Relaxed structures from a DFT study of adsorbed atomic B on the (0001) surface of Ru (P63/mmc); unreconstructed, on the vicinal (01-19) surface with terraces 10.5 Å wide on average, between A and B steps in turn, one B per 8.1 Å of step

They can include metastable forms, forms that only their symmetry keeps from distorting, and reference structures, such as a clean host or a free molecule. Many lattices were held, and may come from another functional.

A slab (1 B and 138 Ru atoms), relaxed in PBEsol with the first 69 atoms held:
139
Lattice="8.0601 0 0 4.0301 21.3647 0 0 0 24.2" pbc="T T F"
Ru 2.687 12.112 5.488
Ru 5.373 12.112 5.488
Ru 8.06 12.112 5.488
Ru 1.343 1.81 5.565
Ru 4.03 1.81 5.565
Ru 6.717 1.81 5.565
Ru 4.03 14.392 5.949
Ru 6.717 14.392 5.949
Ru 9.403 14.392 5.949
Ru 2.687 4.09 6.026
Ru 5.373 4.09 6.026
Ru 8.06 4.09 6.026
Ru 5.373 16.673 6.41
Ru 8.06 16.673 6.41
Ru 10.747 16.673 6.41
Ru 1.343 6.371 6.487
Ru 4.03 6.371 6.487
Ru 6.717 6.371 6.487
Ru 2.687 8.651 6.949
Ru 5.373 8.651 6.949
Ru 8.06 8.651 6.949
Ru 4.03 18.954 6.872
Ru 6.717 18.954 6.872
Ru 9.403 18.954 6.872
Ru 5.373 21.234 7.333
Ru 8.06 21.234 7.333
Ru 10.747 21.234 7.333
Ru 4.03 10.932 7.41
Ru 6.717 10.932 7.41
Ru 9.403 10.932 7.41
Ru 2.687 2.15 7.794
Ru 5.373 2.15 7.794
Ru 8.06 2.15 7.794
Ru 2.687 13.213 7.871
Ru 5.373 13.213 7.871
Ru 8.06 13.213 7.871
Ru 1.343 4.431 8.255
Ru 4.03 4.431 8.255
Ru 6.717 4.431 8.255
Ru 4.03 15.493 8.332
Ru 6.717 15.493 8.332
Ru 9.403 15.493 8.332
Ru 2.687 6.711 8.717
Ru 5.373 6.711 8.717
Ru 8.06 6.711 8.717
Ru 5.373 17.774 8.793
Ru 8.06 17.774 8.793
Ru 10.747 17.774 8.793
Ru 4.03 8.992 9.178
Ru 6.717 8.992 9.178
Ru 9.403 8.992 9.178
Ru 4.03 20.054 9.255
Ru 6.717 20.054 9.255
Ru 9.403 20.054 9.255
Ru 2.687 11.272 9.639
Ru 5.373 11.272 9.639
Ru 8.06 11.272 9.639
Ru 1.343 0.97 9.716
Ru 4.03 0.97 9.716
Ru 6.717 0.97 9.716
Ru 4.03 13.553 10.1
Ru 6.717 13.553 10.1
Ru 9.403 13.553 10.1
Ru 2.687 3.251 10.177
Ru 5.373 3.251 10.177
Ru 8.06 3.251 10.177
Ru 5.373 15.834 10.562
Ru 8.06 15.834 10.562
Ru 10.747 15.834 10.562
Ru 1.346 5.526 10.649
Ru 4.027 5.526 10.649
Ru 6.717 5.527 10.629
Ru 4.03 18.117 11.007
Ru 6.717 18.117 11.009
Ru 9.404 18.117 11.007
Ru 2.687 7.817 11.097
Ru 5.37 7.827 11.089
Ru 8.063 7.827 11.089
Ru 5.371 20.411 11.497
Ru 8.062 20.411 11.497
Ru 10.747 20.407 11.498
Ru 4.03 10.114 11.557
Ru 6.717 10.118 11.559
Ru 9.403 10.114 11.557
Ru 2.687 1.3 11.92
Ru 5.37 1.305 11.965
Ru 8.063 1.305 11.965
Ru 2.687 12.383 12.036
Ru 5.373 12.38 12.035
Ru 8.061 12.38 12.035
Ru 1.345 3.581 12.437
Ru 4.028 3.581 12.437
Ru 6.717 3.584 12.426
Ru 4.029 14.652 12.513
Ru 6.717 14.653 12.513
Ru 9.404 14.652 12.513
Ru 5.388 5.881 12.841
Ru 8.046 5.881 12.841
Ru 2.687 5.864 12.888
Ru 5.373 16.924 12.942
Ru 8.06 16.924 12.942
Ru 10.747 16.923 12.945
Ru 4.036 8.145 13.321
Ru 6.717 8.147 13.321
Ru 9.398 8.145 13.321
Ru 4.03 19.201 13.39
Ru 6.717 19.209 13.395
Ru 9.403 19.201 13.39
Ru 2.687 10.47 13.824
Ru 5.369 10.471 13.826
Ru 8.064 10.471 13.826
Ru 1.342 0.155 13.879
Ru 4.031 0.155 13.879
Ru 6.717 0.16 13.885
Ru 4.032 12.738 14.205
Ru 6.717 12.741 14.204
Ru 9.401 12.738 14.205
Ru 2.687 2.33 14.32
Ru 5.403 2.41 14.274
Ru 8.031 2.41 14.274
Ru 5.374 14.994 14.648
Ru 8.06 14.994 14.648
Ru 6.717 4.668 14.712
Ru 10.747 14.994 14.652
Ru 1.285 4.723 14.801
Ru 4.089 4.723 14.801
Ru 4.03 17.305 15.099
Ru 6.717 17.307 15.097
Ru 9.403 17.305 15.099
Ru 2.687 7.027 15.165
Ru 5.363 7.023 15.157
Ru 8.071 7.023 15.157
Ru 5.371 19.463 15.494
Ru 8.062 19.463 15.494
Ru 10.747 19.465 15.493
Ru 4.034 9.173 15.585
Ru 6.717 9.186 15.579
Ru 9.4 9.173 15.585
B 2.687 3.688 15.822

A slab (1 B and 138 Ru atoms), relaxed in PBEsol with the first 69 atoms held:
139
Lattice="8.0601 0 0 4.0301 21.3647 0 0 0 24.2" pbc="T T F"
Ru 2.687 12.112 5.488
Ru 5.373 12.112 5.488
Ru 8.06 12.112 5.488
Ru 1.343 1.81 5.565
Ru 4.03 1.81 5.565
Ru 6.717 1.81 5.565
Ru 4.03 14.392 5.949
Ru 6.717 14.392 5.949
Ru 9.403 14.392 5.949
Ru 2.687 4.09 6.026
Ru 5.373 4.09 6.026
Ru 8.06 4.09 6.026
Ru 5.373 16.673 6.41
Ru 8.06 16.673 6.41
Ru 10.747 16.673 6.41
Ru 1.343 6.371 6.487
Ru 4.03 6.371 6.487
Ru 6.717 6.371 6.487
Ru 2.687 8.651 6.949
Ru 5.373 8.651 6.949
Ru 8.06 8.651 6.949
Ru 4.03 18.954 6.872
Ru 6.717 18.954 6.872
Ru 9.403 18.954 6.872
Ru 5.373 21.234 7.333
Ru 8.06 21.234 7.333
Ru 10.747 21.234 7.333
Ru 4.03 10.932 7.41
Ru 6.717 10.932 7.41
Ru 9.403 10.932 7.41
Ru 2.687 2.15 7.794
Ru 5.373 2.15 7.794
Ru 8.06 2.15 7.794
Ru 2.687 13.213 7.871
Ru 5.373 13.213 7.871
Ru 8.06 13.213 7.871
Ru 1.343 4.431 8.255
Ru 4.03 4.431 8.255
Ru 6.717 4.431 8.255
Ru 4.03 15.493 8.332
Ru 6.717 15.493 8.332
Ru 9.403 15.493 8.332
Ru 2.687 6.711 8.717
Ru 5.373 6.711 8.717
Ru 8.06 6.711 8.717
Ru 5.373 17.774 8.793
Ru 8.06 17.774 8.793
Ru 10.747 17.774 8.793
Ru 4.03 8.992 9.178
Ru 6.717 8.992 9.178
Ru 9.403 8.992 9.178
Ru 4.03 20.054 9.255
Ru 6.717 20.054 9.255
Ru 9.403 20.054 9.255
Ru 2.687 11.272 9.639
Ru 5.373 11.272 9.639
Ru 8.06 11.272 9.639
Ru 1.343 0.97 9.716
Ru 4.03 0.97 9.716
Ru 6.717 0.97 9.716
Ru 4.03 13.553 10.1
Ru 6.717 13.553 10.1
Ru 9.403 13.553 10.1
Ru 2.687 3.251 10.177
Ru 5.373 3.251 10.177
Ru 8.06 3.251 10.177
Ru 5.373 15.834 10.562
Ru 8.06 15.834 10.562
Ru 10.747 15.834 10.562
Ru 1.343 5.53 10.636
Ru 4.029 5.529 10.636
Ru 6.718 5.529 10.636
Ru 4.028 18.12 11.009
Ru 6.719 18.12 11.009
Ru 9.403 18.126 11.003
Ru 2.686 7.818 11.092
Ru 5.373 7.819 11.089
Ru 8.061 7.818 11.092
Ru 5.373 20.416 11.492
Ru 8.058 20.419 11.491
Ru 10.749 20.419 11.491
Ru 4.029 10.107 11.556
Ru 6.718 10.107 11.556
Ru 9.403 10.114 11.555
Ru 2.686 1.314 11.965
Ru 5.373 1.311 11.965
Ru 8.061 1.314 11.965
Ru 2.694 12.377 12.041
Ru 5.373 12.374 12.047
Ru 8.053 12.377 12.041
Ru 1.343 3.586 12.425
Ru 4.029 3.586 12.425
Ru 6.718 3.586 12.425
Ru 4.03 14.647 12.514
Ru 6.717 14.647 12.514
Ru 9.403 14.654 12.52
Ru 2.687 5.86 12.877
Ru 5.373 5.859 12.875
Ru 8.06 5.86 12.877
Ru 5.373 16.927 12.936
Ru 8.065 16.941 12.94
Ru 10.742 16.941 12.94
Ru 4.035 8.123 13.316
Ru 6.712 8.123 13.316
Ru 9.403 8.135 13.322
Ru 4.036 19.222 13.393
Ru 6.711 19.222 13.393
Ru 9.403 19.226 13.395
Ru 2.696 10.455 13.816
Ru 5.373 10.454 13.821
Ru 8.051 10.455 13.816
Ru 1.343 0.173 13.885
Ru 4.03 0.164 13.878
Ru 6.717 0.164 13.878
Ru 9.403 12.609 14.235
Ru 4.067 12.713 14.2
Ru 6.68 12.713 14.2
Ru 2.684 2.429 14.272
Ru 5.373 2.429 14.27
Ru 8.062 2.429 14.272
Ru 1.343 4.692 14.727
Ru 4.029 4.687 14.727
Ru 6.718 4.687 14.727
Ru 5.373 14.994 14.653
Ru 7.985 15.057 14.712
Ru 10.822 15.057 14.712
Ru 4.035 17.319 15.093
Ru 6.712 17.319 15.093
Ru 9.403 17.365 15.099
Ru 2.685 7.01 15.163
Ru 5.373 7.002 15.163
Ru 8.062 7.01 15.163
Ru 5.373 19.492 15.502
Ru 8.049 19.49 15.498
Ru 10.758 19.49 15.498
Ru 4.032 9.159 15.58
Ru 6.715 9.159 15.58
Ru 9.403 9.173 15.582
B 9.403 14.012 15.673

A slab (1 B and 138 Ru atoms), relaxed in PBEsol with the first 69 atoms held:
139
Lattice="8.0601 0 0 4.0301 21.3647 0 0 0 24.2" pbc="T T F"
Ru 2.687 12.112 5.488
Ru 5.373 12.112 5.488
Ru 8.06 12.112 5.488
Ru 1.343 1.81 5.565
Ru 4.03 1.81 5.565
Ru 6.717 1.81 5.565
Ru 4.03 14.392 5.949
Ru 6.717 14.392 5.949
Ru 9.403 14.392 5.949
Ru 2.687 4.09 6.026
Ru 5.373 4.09 6.026
Ru 8.06 4.09 6.026
Ru 5.373 16.673 6.41
Ru 8.06 16.673 6.41
Ru 10.747 16.673 6.41
Ru 1.343 6.371 6.487
Ru 4.03 6.371 6.487
Ru 6.717 6.371 6.487
Ru 2.687 8.651 6.949
Ru 5.373 8.651 6.949
Ru 8.06 8.651 6.949
Ru 4.03 18.954 6.872
Ru 6.717 18.954 6.872
Ru 9.403 18.954 6.872
Ru 5.373 21.234 7.333
Ru 8.06 21.234 7.333
Ru 10.747 21.234 7.333
Ru 4.03 10.932 7.41
Ru 6.717 10.932 7.41
Ru 9.403 10.932 7.41
Ru 2.687 2.15 7.794
Ru 5.373 2.15 7.794
Ru 8.06 2.15 7.794
Ru 2.687 13.213 7.871
Ru 5.373 13.213 7.871
Ru 8.06 13.213 7.871
Ru 1.343 4.431 8.255
Ru 4.03 4.431 8.255
Ru 6.717 4.431 8.255
Ru 4.03 15.493 8.332
Ru 6.717 15.493 8.332
Ru 9.403 15.493 8.332
Ru 2.687 6.711 8.717
Ru 5.373 6.711 8.717
Ru 8.06 6.711 8.717
Ru 5.373 17.774 8.793
Ru 8.06 17.774 8.793
Ru 10.747 17.774 8.793
Ru 4.03 8.992 9.178
Ru 6.717 8.992 9.178
Ru 9.403 8.992 9.178
Ru 4.03 20.054 9.255
Ru 6.717 20.054 9.255
Ru 9.403 20.054 9.255
Ru 2.687 11.272 9.639
Ru 5.373 11.272 9.639
Ru 8.06 11.272 9.639
Ru 1.343 0.97 9.716
Ru 4.03 0.97 9.716
Ru 6.717 0.97 9.716
Ru 4.03 13.553 10.1
Ru 6.717 13.553 10.1
Ru 9.403 13.553 10.1
Ru 2.687 3.251 10.177
Ru 5.373 3.251 10.177
Ru 8.06 3.251 10.177
Ru 5.373 15.834 10.562
Ru 8.06 15.834 10.562
Ru 10.747 15.834 10.562
Ru 1.343 5.531 10.64
Ru 4.028 5.539 10.633
Ru 6.719 5.539 10.633
Ru 4.028 18.12 11.013
Ru 6.719 18.12 11.013
Ru 9.403 18.117 11.012
Ru 2.687 7.819 11.092
Ru 5.373 7.823 11.092
Ru 8.06 7.819 11.092
Ru 5.373 20.396 11.455
Ru 8.054 20.413 11.493
Ru 10.753 20.413 11.493
Ru 4.029 10.116 11.558
Ru 6.717 10.116 11.558
Ru 9.403 10.117 11.558
Ru 2.691 1.319 11.969
Ru 5.373 1.314 11.959
Ru 8.055 1.319 11.969
Ru 2.687 12.379 12.035
Ru 5.373 12.379 12.035
Ru 8.06 12.379 12.035
Ru 1.343 3.589 12.433
Ru 4.04 3.605 12.384
Ru 6.707 3.605 12.384
Ru 4.029 14.651 12.513
Ru 6.717 14.651 12.513
Ru 9.403 14.653 12.514
Ru 2.689 5.867 12.877
Ru 5.373 5.876 12.88
Ru 8.058 5.867 12.877
Ru 5.373 16.925 12.943
Ru 8.062 16.918 12.942
Ru 10.744 16.918 12.942
Ru 4.031 8.145 13.321
Ru 6.716 8.145 13.321
Ru 9.403 8.146 13.322
Ru 4.038 19.212 13.404
Ru 6.709 19.212 13.404
Ru 9.403 19.211 13.392
Ru 2.685 10.467 13.825
Ru 5.373 10.464 13.824
Ru 8.062 10.467 13.825
Ru 1.343 0.096 13.904
Ru 4.055 0.153 13.873
Ru 6.692 0.153 13.873
Ru 4.028 12.735 14.204
Ru 6.719 12.735 14.204
Ru 9.403 12.737 14.205
Ru 5.373 2.416 14.25
Ru 2.732 2.462 14.34
Ru 8.014 2.462 14.34
Ru 5.373 14.995 14.647
Ru 1.343 4.717 14.739
Ru 4.028 4.703 14.718
Ru 6.719 4.703 14.718
Ru 8.059 14.988 14.65
Ru 10.748 14.988 14.65
Ru 4.028 17.295 15.095
Ru 6.719 17.295 15.095
Ru 9.403 17.315 15.095
Ru 2.685 7.01 15.161
Ru 5.373 7.027 15.168
Ru 8.062 7.01 15.161
B 1.343 1.41 15.409
Ru 5.373 19.427 15.528
Ru 8.065 19.458 15.503
Ru 10.742 19.458 15.503
Ru 4.029 9.173 15.586
Ru 6.718 9.173 15.586
Ru 9.403 9.172 15.587

A slab (1 B and 138 Ru atoms), relaxed in PBEsol with the first 69 atoms held:
139
Lattice="8.0601 0 0 4.0301 21.3647 0 0 0 24.2" pbc="T T F"
Ru 2.687 12.112 5.488
Ru 5.373 12.112 5.488
Ru 8.06 12.112 5.488
Ru 1.343 1.81 5.565
Ru 4.03 1.81 5.565
Ru 6.717 1.81 5.565
Ru 4.03 14.392 5.949
Ru 6.717 14.392 5.949
Ru 9.403 14.392 5.949
Ru 2.687 4.09 6.026
Ru 5.373 4.09 6.026
Ru 8.06 4.09 6.026
Ru 5.373 16.673 6.41
Ru 8.06 16.673 6.41
Ru 10.747 16.673 6.41
Ru 1.343 6.371 6.487
Ru 4.03 6.371 6.487
Ru 6.717 6.371 6.487
Ru 2.687 8.651 6.949
Ru 5.373 8.651 6.949
Ru 8.06 8.651 6.949
Ru 4.03 18.954 6.872
Ru 6.717 18.954 6.872
Ru 9.403 18.954 6.872
Ru 5.373 21.234 7.333
Ru 8.06 21.234 7.333
Ru 10.747 21.234 7.333
Ru 4.03 10.932 7.41
Ru 6.717 10.932 7.41
Ru 9.403 10.932 7.41
Ru 2.687 2.15 7.794
Ru 5.373 2.15 7.794
Ru 8.06 2.15 7.794
Ru 2.687 13.213 7.871
Ru 5.373 13.213 7.871
Ru 8.06 13.213 7.871
Ru 1.343 4.431 8.255
Ru 4.03 4.431 8.255
Ru 6.717 4.431 8.255
Ru 4.03 15.493 8.332
Ru 6.717 15.493 8.332
Ru 9.403 15.493 8.332
Ru 2.687 6.711 8.717
Ru 5.373 6.711 8.717
Ru 8.06 6.711 8.717
Ru 5.373 17.774 8.793
Ru 8.06 17.774 8.793
Ru 10.747 17.774 8.793
Ru 4.03 8.992 9.178
Ru 6.717 8.992 9.178
Ru 9.403 8.992 9.178
Ru 4.03 20.054 9.255
Ru 6.717 20.054 9.255
Ru 9.403 20.054 9.255
Ru 2.687 11.272 9.639
Ru 5.373 11.272 9.639
Ru 8.06 11.272 9.639
Ru 1.343 0.97 9.716
Ru 4.03 0.97 9.716
Ru 6.717 0.97 9.716
Ru 4.03 13.553 10.1
Ru 6.717 13.553 10.1
Ru 9.403 13.553 10.1
Ru 2.687 3.251 10.177
Ru 5.373 3.251 10.177
Ru 8.06 3.251 10.177
Ru 5.373 15.834 10.562
Ru 8.06 15.834 10.562
Ru 10.747 15.834 10.562
Ru 1.345 5.531 10.641
Ru 4.03 5.534 10.625
Ru 6.715 5.531 10.641
Ru 4.03 18.118 11.008
Ru 6.717 18.12 11.009
Ru 9.404 18.12 11.009
Ru 2.687 7.819 11.103
Ru 5.373 7.819 11.103
Ru 8.06 7.823 11.097
Ru 6.716 10.116 11.545
Ru 9.404 10.116 11.545
Ru 5.373 20.41 11.492
Ru 8.06 20.414 11.495
Ru 10.747 20.41 11.492
Ru 4.03 10.108 11.565
Ru 2.686 1.309 11.966
Ru 5.374 1.309 11.966
Ru 8.06 1.309 11.963
Ru 2.69 12.383 12.033
Ru 5.37 12.383 12.033
Ru 8.06 12.378 12.035
Ru 1.34 3.581 12.424
Ru 4.03 3.585 12.43
Ru 6.72 3.581 12.424
Ru 4.03 14.652 12.514
Ru 6.717 14.655 12.511
Ru 9.403 14.655 12.511
Ru 2.691 5.859 12.873
Ru 5.369 5.859 12.873
Ru 8.06 5.874 12.875
Ru 5.374 16.925 12.943
Ru 8.06 16.925 12.942
Ru 10.746 16.925 12.943
Ru 4.03 8.137 13.346
Ru 6.721 8.151 13.321
Ru 9.399 8.151 13.321
Ru 4.03 19.209 13.394
Ru 6.718 19.209 13.395
Ru 9.403 19.209 13.395
Ru 2.67 10.479 13.81
Ru 5.39 10.479 13.81
Ru 8.06 10.465 13.847
Ru 1.342 0.158 13.882
Ru 4.03 0.158 13.878
Ru 6.719 0.158 13.882
Ru 4.03 12.732 14.203
Ru 6.718 12.741 14.2
Ru 9.402 12.741 14.2
Ru 2.681 2.417 14.271
Ru 5.379 2.417 14.271
Ru 8.06 2.399 14.267
Ru 5.373 14.997 14.649
Ru 8.06 14.993 14.649
Ru 10.748 14.997 14.649
Ru 1.341 4.689 14.723
Ru 4.03 4.662 14.72
Ru 6.719 4.689 14.723
Ru 4.03 17.306 15.097
Ru 6.716 17.306 15.097
Ru 9.404 17.306 15.097
Ru 2.609 6.926 15.206
Ru 5.451 6.926 15.206
Ru 8.06 7.009 15.178
Ru 5.374 19.463 15.497
Ru 8.06 19.461 15.498
Ru 10.746 19.463 15.497
Ru 6.754 9.192 15.586
Ru 9.366 9.192 15.586
Ru 4.03 9.27 15.595
B 4.03 7.506 16.526

A slab (1 B and 138 Ru atoms), relaxed in PBEsol with the first 69 atoms held:
139
Lattice="8.0601 0 0 4.0301 21.3647 0 0 0 24.2" pbc="T T F"
Ru 2.687 12.112 5.488
Ru 5.373 12.112 5.488
Ru 8.06 12.112 5.488
Ru 1.343 1.81 5.565
Ru 4.03 1.81 5.565
Ru 6.717 1.81 5.565
Ru 4.03 14.392 5.949
Ru 6.717 14.392 5.949
Ru 9.403 14.392 5.949
Ru 2.687 4.09 6.026
Ru 5.373 4.09 6.026
Ru 8.06 4.09 6.026
Ru 5.373 16.673 6.41
Ru 8.06 16.673 6.41
Ru 10.747 16.673 6.41
Ru 1.343 6.371 6.487
Ru 4.03 6.371 6.487
Ru 6.717 6.371 6.487
Ru 2.687 8.651 6.949
Ru 5.373 8.651 6.949
Ru 8.06 8.651 6.949
Ru 4.03 18.954 6.872
Ru 6.717 18.954 6.872
Ru 9.403 18.954 6.872
Ru 5.373 21.234 7.333
Ru 8.06 21.234 7.333
Ru 10.747 21.234 7.333
Ru 4.03 10.932 7.41
Ru 6.717 10.932 7.41
Ru 9.403 10.932 7.41
Ru 2.687 2.15 7.794
Ru 5.373 2.15 7.794
Ru 8.06 2.15 7.794
Ru 2.687 13.213 7.871
Ru 5.373 13.213 7.871
Ru 8.06 13.213 7.871
Ru 1.343 4.431 8.255
Ru 4.03 4.431 8.255
Ru 6.717 4.431 8.255
Ru 4.03 15.493 8.332
Ru 6.717 15.493 8.332
Ru 9.403 15.493 8.332
Ru 2.687 6.711 8.717
Ru 5.373 6.711 8.717
Ru 8.06 6.711 8.717
Ru 5.373 17.774 8.793
Ru 8.06 17.774 8.793
Ru 10.747 17.774 8.793
Ru 4.03 8.992 9.178
Ru 6.717 8.992 9.178
Ru 9.403 8.992 9.178
Ru 4.03 20.054 9.255
Ru 6.717 20.054 9.255
Ru 9.403 20.054 9.255
Ru 2.687 11.272 9.639
Ru 5.373 11.272 9.639
Ru 8.06 11.272 9.639
Ru 1.343 0.97 9.716
Ru 4.03 0.97 9.716
Ru 6.717 0.97 9.716
Ru 4.03 13.553 10.1
Ru 6.717 13.553 10.1
Ru 9.403 13.553 10.1
Ru 2.687 3.251 10.177
Ru 5.373 3.251 10.177
Ru 8.06 3.251 10.177
Ru 5.373 15.834 10.562
Ru 8.06 15.834 10.562
Ru 10.747 15.834 10.562
Ru 1.343 5.531 10.636
Ru 4.031 5.531 10.636
Ru 6.717 5.532 10.637
Ru 4.022 18.119 11.019
Ru 6.717 18.124 11.004
Ru 9.411 18.119 11.019
Ru 2.687 7.819 11.092
Ru 5.373 7.822 11.092
Ru 8.061 7.822 11.092
Ru 5.369 20.41 11.497
Ru 8.065 20.41 11.497
Ru 10.747 20.409 11.505
Ru 4.029 10.113 11.559
Ru 6.717 10.115 11.558
Ru 9.404 10.113 11.559
Ru 2.687 1.306 11.97
Ru 5.373 1.314 11.963
Ru 8.06 1.314 11.963
Ru 2.687 12.378 12.034
Ru 5.372 12.376 12.036
Ru 8.061 12.376 12.036
Ru 1.344 3.587 12.424
Ru 4.029 3.587 12.424
Ru 6.717 3.585 12.426
Ru 6.717 14.646 12.517
Ru 4.03 14.653 12.519
Ru 9.404 14.653 12.519
Ru 2.687 5.863 12.875
Ru 5.374 5.865 12.876
Ru 8.059 5.865 12.876
Ru 5.381 16.923 12.908
Ru 8.052 16.923 12.908
Ru 10.747 16.916 12.958
Ru 4.03 8.138 13.32
Ru 6.717 8.14 13.32
Ru 9.403 8.138 13.32
Ru 4.027 19.208 13.411
Ru 6.717 19.215 13.379
Ru 9.406 19.208 13.411
Ru 2.687 10.46 13.821
Ru 5.372 10.463 13.826
Ru 8.061 10.463 13.826
Ru 1.342 0.168 13.886
Ru 4.032 0.168 13.886
Ru 6.717 0.192 13.87
Ru 4.028 12.738 14.204
Ru 6.717 12.713 14.199
Ru 9.406 12.738 14.204
Ru 2.687 2.427 14.267
Ru 5.372 2.429 14.273
Ru 8.062 2.429 14.273
Ru 5.369 14.994 14.643
Ru 8.065 14.994 14.643
Ru 1.343 4.695 14.725
Ru 4.03 4.695 14.725
Ru 6.717 4.694 14.725
Ru 10.747 14.965 14.664
Ru 6.717 17.333 15.087
Ru 2.687 7.008 15.162
Ru 5.373 7.01 15.162
Ru 8.061 7.01 15.162
Ru 4.124 17.275 15.167
Ru 9.31 17.275 15.167
Ru 5.402 19.478 15.492
Ru 8.031 19.478 15.492
Ru 4.031 9.167 15.583
Ru 6.717 9.167 15.584
Ru 9.403 9.167 15.583
Ru 10.747 19.547 15.553
B 10.747 17.742 16.495

A slab (1 B and 138 Ru atoms), relaxed in PBEsol with the first 69 atoms held:
139
Lattice="8.0601 0 0 4.0301 21.3647 0 0 0 24.2" pbc="T T F"
Ru 2.687 12.112 5.488
Ru 5.373 12.112 5.488
Ru 8.06 12.112 5.488
Ru 1.343 1.81 5.565
Ru 4.03 1.81 5.565
Ru 6.717 1.81 5.565
Ru 4.03 14.392 5.949
Ru 6.717 14.392 5.949
Ru 9.403 14.392 5.949
Ru 2.687 4.09 6.026
Ru 5.373 4.09 6.026
Ru 8.06 4.09 6.026
Ru 5.373 16.673 6.41
Ru 8.06 16.673 6.41
Ru 10.747 16.673 6.41
Ru 1.343 6.371 6.487
Ru 4.03 6.371 6.487
Ru 6.717 6.371 6.487
Ru 2.687 8.651 6.949
Ru 5.373 8.651 6.949
Ru 8.06 8.651 6.949
Ru 4.03 18.954 6.872
Ru 6.717 18.954 6.872
Ru 9.403 18.954 6.872
Ru 5.373 21.234 7.333
Ru 8.06 21.234 7.333
Ru 10.747 21.234 7.333
Ru 4.03 10.932 7.41
Ru 6.717 10.932 7.41
Ru 9.403 10.932 7.41
Ru 2.687 2.15 7.794
Ru 5.373 2.15 7.794
Ru 8.06 2.15 7.794
Ru 2.687 13.213 7.871
Ru 5.373 13.213 7.871
Ru 8.06 13.213 7.871
Ru 1.343 4.431 8.255
Ru 4.03 4.431 8.255
Ru 6.717 4.431 8.255
Ru 4.03 15.493 8.332
Ru 6.717 15.493 8.332
Ru 9.403 15.493 8.332
Ru 2.687 6.711 8.717
Ru 5.373 6.711 8.717
Ru 8.06 6.711 8.717
Ru 5.373 17.774 8.793
Ru 8.06 17.774 8.793
Ru 10.747 17.774 8.793
Ru 4.03 8.992 9.178
Ru 6.717 8.992 9.178
Ru 9.403 8.992 9.178
Ru 4.03 20.054 9.255
Ru 6.717 20.054 9.255
Ru 9.403 20.054 9.255
Ru 2.687 11.272 9.639
Ru 5.373 11.272 9.639
Ru 8.06 11.272 9.639
Ru 1.343 0.97 9.716
Ru 4.03 0.97 9.716
Ru 6.717 0.97 9.716
Ru 4.03 13.553 10.1
Ru 6.717 13.553 10.1
Ru 9.403 13.553 10.1
Ru 2.687 3.251 10.177
Ru 5.373 3.251 10.177
Ru 8.06 3.251 10.177
Ru 5.373 15.834 10.562
Ru 8.06 15.834 10.562
Ru 10.747 15.834 10.562
Ru 1.344 5.531 10.636
Ru 4.03 5.533 10.634
Ru 6.716 5.531 10.636
Ru 4.03 18.125 11.01
Ru 6.718 18.125 11.01
Ru 9.402 18.125 11.01
Ru 2.69 7.82 11.096
Ru 5.37 7.82 11.096
Ru 8.06 7.823 11.099
Ru 5.373 20.413 11.494
Ru 8.06 20.418 11.495
Ru 10.748 20.413 11.494
Ru 4.03 10.11 11.559
Ru 6.724 10.116 11.556
Ru 9.396 10.116 11.556
Ru 2.686 1.312 11.965
Ru 5.374 1.312 11.965
Ru 8.06 1.313 11.964
Ru 2.69 12.393 12.043
Ru 5.37 12.393 12.043
Ru 8.06 12.378 12.047
Ru 1.343 3.587 12.424
Ru 4.03 3.584 12.424
Ru 6.717 3.587 12.424
Ru 4.03 14.689 12.461
Ru 6.71 14.66 12.513
Ru 9.41 14.66 12.513
Ru 2.686 5.86 12.874
Ru 5.375 5.86 12.874
Ru 8.06 5.856 12.869
Ru 5.378 16.936 12.944
Ru 8.06 16.937 12.943
Ru 10.743 16.936 12.944
Ru 4.03 8.146 13.346
Ru 6.714 8.141 13.325
Ru 9.406 8.141 13.325
Ru 4.03 19.217 13.397
Ru 6.719 19.219 13.399
Ru 9.401 19.219 13.399
Ru 2.669 10.449 13.807
Ru 5.391 10.449 13.807
Ru 8.06 10.46 13.84
Ru 1.344 0.166 13.882
Ru 4.03 0.162 13.878
Ru 6.716 0.166 13.882
Ru 6.739 12.76 14.213
Ru 9.381 12.76 14.213
Ru 2.681 2.426 14.271
Ru 5.379 2.426 14.271
Ru 8.06 2.421 14.271
Ru 4.03 12.763 14.272
Ru 5.378 15.005 14.643
Ru 8.06 15.004 14.645
Ru 10.743 15.005 14.643
Ru 1.343 4.689 14.725
Ru 4.03 4.692 14.722
Ru 6.717 4.689 14.725
Ru 4.03 17.319 15.095
Ru 6.716 17.316 15.099
Ru 9.404 17.316 15.099
Ru 2.664 6.964 15.162
Ru 5.396 6.964 15.162
Ru 8.06 7.018 15.167
B 4.03 11.112 15.425
Ru 5.373 19.472 15.5
Ru 8.06 19.472 15.504
Ru 10.747 19.472 15.5
Ru 6.737 9.146 15.599
Ru 9.384 9.146 15.599
Ru 4.03 9.116 15.674
